Simulation summary

According to RPBE, Ir diffusion along the coincidence interface of Rh(111) with Ti-terminated TiN(111) (matched at 16:13 surface cells, rotated by 13.9°, TiN strained by -0.4% and -0.4%) (remark: the same calculation in r2SCAN missed its lab check; an idealized interface; metastable, as the host can rebuild around the defect) has a segregation energy, E$_{seg}$, with respect to the most stable bulk site in Rh (negative for attraction) of -0.06 eV.
According to r²SCAN, Al_Ga near the a-Al$_{2}$O$_{3}$/a-InGaZnO$_{4}$ interface (2.2 angstroms inside the InGaZnO$_{4}$ (amorphous) from interface 1) (remark: one site in one model; a metastable level in HSE06; includes a wider rearrangement of the stack; involves a charge at which the stack's own anions bond to each other; the same calculation in HSE06 missed its lab check) has a Fermi level above the amorphous InGaZnO$_{4}$ VBM at which charge states +2 and +1 have equal formation energy of 0.86 eV.
At the LAK on r2SCAN geometries level, crystalline InGaZnO$_{4}$ (R3m) at a substitutional Te doping level of 1.4×10²¹/cm³ (Ga-site fraction 11.1%) (Ga/Zn layer-ordered crystal, periodic neutral dopants on C$_{s}$ sites, pristine r2SCAN cell, no SOC) (remark: not checked against measurements; another form is close in energy, and other methods may prefer it; one dopant per cell can't show mixed charge states) shows a ratio of free-carrier concentration in the host bands to dopant concentration of 0.00.
At the r2SCAN+rVV10 level, the etch step *PdBr + *Br → PdBr2(g) (the Pd is an adatom, and takes Br from the terrace) on Pd(111) with a terrace Br coverage of 1.0 nm⁻² (1.05 nm² supercell) (remark: not checked against measurements; a higher saddle may lie on the way; another form of the site takes a further ligand with no barrier; r2SCAN+rVV10's magnetism here may be an artefact; the saddle may be that of another motion) shows a reaction barrier of 0.04 eV and a backward barrier from the adsorbed product state of 0.17 eV.
According to r2SCAN+rVV10//rev-vdW-DF2, MoOI$_{3}$* → MoI$_{3}$* + O* on the Mo/Si-terminated (110) surface of tetragonal MoSi$_{2}$ (remark: the same calculation in rev-vdW-DF2 missed its lab check; the barrier may be far too high, as the top wasn't joined to the reactant; no saddle, as the path falls straight to the products) has a barrier along the proposed path, relative to the adsorbed reactant of 0.49 eV.
At the HSE06 on r2SCAN geometries level, a Ga atom (bonded to 5 O; to 4 O without the defect; 2.45 Å from the defect) at interstitial H (charge -1; as a hydroxyl; nearest metals Ga at 2.4 Å, Ga at 2.5 Å, Ga at 2.5 Å, Ga at 2.7 Å and Ga at 2.9 Å) in amorphous gallium-zinc oxide (5:1 Ga:Zn) (remark: such values missed their lab check; a learned potential made the glass; metals trap two of the electrons; includes a lasting rearrangement of the glass) shows a C_Q(⁷¹Ga) of 13.8 MHz.
According to r2SCAN+rVV10 on rescaled rev-vdW-DF2 geometries, a single Br_Si substitution in the top atomic plane of the Si-terminated (021) surface of C49-TiSi$_{2}$ (a < c < b, off-site Br after relaxation) (remark: the same calculation in rev-vdW-DF2 missed its lab check on pure metals; the real surface would probably be partly covered by its own adatoms) has an E$_{f}$(Br_Si) vs. HBr(g) − 0.5 H$_{2}$(g) and solid Si of -1.78 eV and an E$_{segr}$ from a like site at 5.4 Å depth to this site (negative if exothermic) of -4.86 eV.
According to DD-PBE0 on HSE06 geometries, the complex formed by a titanium-for-hafnium substitution and a sulfur-for-oxygen substitution in monoclinic HfO$_{2}$ [P2$_{1}$/c, no. 14] (charge +1, spin 1/2, on the O site with 3 Hf at a mean 2.08 Å, about C1 symmetry, nucleus: Hf with 6 O at 2.07 to 2.19 Å and 1 S at 2.49 Å, 2.49 Å from the atom with the most spin) (remark: this charge is never the stable one) has a site spin magnetisation (Voronoi-cell integration) of 0.000 electrons.
At the LAK on r2SCAN geometries level, an O atom (bonded to 4 Zn; 3.57 Å from the defect) at an O vacancy holding one H (charge -1; as H on metal; the missing O was bonded to 4 Zn; nearest metals Zn at 1.7 Å, Zn at 1.8 Å, Zn at 1.9 Å, Zn at 2.1 Å and Zn at 3.2 Å) in amorphous indium-zinc oxide (1:5 In:Zn) (remark: such values missed their lab check; a learned potential made the glass; it may ionize in a larger cell; metals trap two of the electrons, and in HSE06 such forms are almost never as stable as charge +1) shows a ¹⁷O NMR quadrupolar coupling parameter C_Q of -1.54 MHz.
At the r²SCAN level, Ni2Al3 [P-3m1] (D513 structure, in tension along [2-1-10], other stresses relaxed) shows a volume change at 1% tensile strain of 0.6 %, a volume change at 2.5% tensile strain of 1.5 %, a volume change at 5% tensile strain of 3.1 %, a volume change at 7.5% tensile strain of 4.7 %, a volume change at 10% tensile strain of 6.4 % and a volume change at 12.5% tensile strain of 8.3 %.
According to PBEsol ΔSCF on r2SCAN geometries, the complex formed by a carbon vacancy and a sulfur-for-carbon substitution in 4H-SiC [P6$_{3}$mc, no. 186] (4H polytype, charge 0, on the C site with 4 Si at 1.88 to 1.90 Å, atom: Si with 2 C at 2.20 to 2.21 Å, 3 Si at 2.28 to 2.45 Å and 1 S at 2.45 Å, 2.4 Å from the defect) (remark: such values missed their lab check; the frozen core may make Si's shifts 10 to 20% too large) has a Si 2p binding energy shift with respect to the corresponding site in the pristine bulk of -0.79 eV and a Si 2p core-level binding energy shift relative to the average over Si sites in the perfect crystal of -0.81 eV.
At the HSE06 level, the complex formed by a titanium-for-hafnium substitution and an aluminum-for-hafnium substitution in ordered Hf$_{0.5}$Zr$_{0.5}$O$_{2}$ [Pc, no. 7] (ordered alloy, lowest-energy configuration for each charge state) (remark: the pair may not be bound; not checked against measurements) shows a ΔV$_{rel}$ (q = -3, E$_{F}$ = E$_{V}$) of 3.0 Å³ and a relaxation volume (charge state -3, electron reservoir at the CBM) of -2.2 Å³.
At the r2SCAN+rVV10 level, the band of the Ge-Si stretch of SiH3 bonded to Ge (one mode per cell) at the reacting site after the step SiH3Cl(g) → SiH3* + Cl* (at neighbouring atoms of two dimers in one row (bare Ge and bare Ge)) on otherwise H-covered Si(001)-2×1 (2.4 nm² cell) (remark: not checked against measurements; the product may have lower forms) shows an absolute IR intensity A per cell (E-field perpendicular to the surface) of 0.0 km/mol.
According to rev-vdW-DF2, atomic F adsorbed on Si-terminated MnP-type RhSi(011) (axes b < a < c) precovered with 7.6 F per nm² (supercell area of 1.58 nm²) (remark: the surface itself rearranges; the layer rearranges into a higher form than its reference, and a lower one may exist; an adsorbed state may be short-lived; the search may have missed a lower arrangement of the layer) has a nearest surface Si distance from adsorbate F of 1.61 angstrom.
At the r2SCAN ΔSCF on r2SCAN+rVV10 geometries level, an Al atom (bonded to 2 C and 2 Cl) of intact adsorbed [AlMe2Cl]2 on α-cristobalite SiO$_{2}$(101) surface with 4.9 single silanol groups per nm² (surface coverage 0.61 nm⁻²) (remark: its lab check passed, but had no case like this; partly dissociated, with a bond stretched by over 18%; its calibration, in a metal, may not carry over) shows an E$_{B}$(Al 2p3/2) (adsorbate-free surface E$_{vac}$ = 0, calibrated to one experimental line) of 79.25 eV.
According to ωB97M-V/SMD//B3LYP-D4, the third transition state in the aqueous cleavage of the Si-O bond of Si(OSi(OH)3)F2-OSi(OH)3 (a cluster model of SiO2) by acid hydrolysis with H3O⁺ (3 further explicit waters, etchant at 1 mol/L, associative path; at this point: H transfer) has a Wiberg bond order (WBO) of the silicon–oxygen bond to the leaving group of 0.37, a q$_{IAO}$(central Si) of 2.02 e and an IAO charge q(O) of the leaving atom of -0.85 e.